Formula  Case  Method  Remark  Result
the aqueous cleavage of the Si-Ge bond of Si(GeH3)(OH)2-GeH3 (a cluster model of SiGe) by water (helped by HF)  3 further explicit waters, etchant at 1 mol/L, direct path with no adduct  ωB97M-V/SMD//B3LYP-D4  this method missed its lab check  Gibbs energy of the reactant complex relative to the separated reactants (25 °C) 22.4 kJ/mol; Gibbs energy of the first transition state relative to the separated reactants (Si-O forms, Si-Ge breaks and H transfer, 25 °C) 85.8 kJ/mol; Gibbs energy of the intermediate relative to the separated reactants (with the bond broken and a new group on the center, 25 °C) 71.1 kJ/mol; Gibbs energy of the product complex relative to the separated reactants (25 °C) -71.3 kJ/mol
aqueous cleavage of the Si-C bond of Si(OH)3-CH2SiH3 (a cluster model of SiC or SiCO) by two HF  3 further explicit waters, etchant at 1 mol/L, its parts already together, associative path  ωB97M-V/C-PCM//B3LYP-D4  this method missed its lab check  Gibbs energy of the reactant complex relative to the separated reactants (25 °C) 28.9 kJ/mol; Gibbs energy of the first transition state relative to the separated reactants (Si-F forms, 25 °C) 72.4 kJ/mol; Gibbs energy of the intermediate relative to the separated reactants (adduct, 25 °C) 61.2 kJ/mol; Gibbs energy of the second transition state relative to the separated reactants (Si-C breaks and H transfer, 25 °C) 171.7 kJ/mol; Gibbs energy of the product complex relative to the separated reactants (25 °C) -78.8 kJ/mol
Si-O bond-breaking step in the wet etch of Si(OSiH3)2(CH3)-OSiH3 (cluster model of an organosilicate low-k dielectric) by aqueous OH⁻ with N(CH3)4⁺  3 further explicit waters, etchant at 1 mol/L, its parts already together, associative path  r2SCAN-D4/SMD//B3LYP-D4  this method missed its lab check  Gibbs energy of the reactant complex relative to the separated reactants (25 °C) 32.7 kJ/mol; Gibbs energy of the first transition state relative to the separated reactants (Si-O forms, 25 °C) 55.2 kJ/mol; Gibbs energy of the intermediate relative to the separated reactants (adduct, 25 °C) 20.6 kJ/mol; Gibbs energy of the second transition state relative to the separated reactants (Si-O breaks, 25 °C) 33.4 kJ/mol; Gibbs energy of the product complex relative to the separated reactants (25 °C) -13.9 kJ/mol
aqueous SiCl3-Cl + H2O reaction (Si-Cl cleavage)  3 further explicit waters, in pure water, associative path  PBE0-D3(BJ)/SMD//B3LYP-D4  this method missed its lab check  Gibbs energy of the reactant complex relative to the separated reactants (25 °C) 26.5 kJ/mol; Gibbs energy of the first transition state relative to the separated reactants (Si-O forms, 25 °C) 52.0 kJ/mol; Gibbs energy of the first intermediate relative to the separated reactants (adduct, 25 °C) 17.7 kJ/mol; Gibbs energy of the second transition state relative to the separated reactants (H transfer, 25 °C) 19.0 kJ/mol; Gibbs energy of the second intermediate relative to the separated reactants (adduct, 25 °C) 0.5 kJ/mol; Gibbs energy of the third transition state relative to the separated reactants (Si-Cl breaks, 25 °C) 3.9 kJ/mol